zinc-blende AlP was studied in revPBE+D3, where its formation energy equals -0.53 eV per atom. Experiment gives it a formation enthalpy of -166.5 kJ/mol (single crystal, 298 K).
cubic GdB₆ (space group Pm3̄m) was studied in RPBE, where its formation energy equals -0.46 eV per atom.
1T-VSe₂ was studied in DFT (LDA), where its formation energy equals -0.73 eV per atom.
Within DFT-PBEsol, spinel Ni₃S₄ is found to have a formation energy of -0.47 eV per atom. In the lab, it shows a formation enthalpy of -301.11 kJ/mol (298 K).
KAsSe2 (space group Cc) was studied in DFT-r2SCAN, where its formation energy equals -0.73 eV per atom.
CoSb2O6 (space group P42/mnm) was studied in DFT-PBE, where its formation energy equals -1.21 eV per atom.
Within optB86b-vdW, triclinic TlInP₂Se₆ (space group P1̄) is found to have a formation energy of -0.26 eV per atom.
Within r2SCAN+D4, tetragonal PbO (space group P4/nmm) is found to have a formation energy of -1.27 eV per atom. Measurements on it find a formation enthalpy of -217.3 kJ/mol, or -1.126 eV/atom (litharge, 298 K).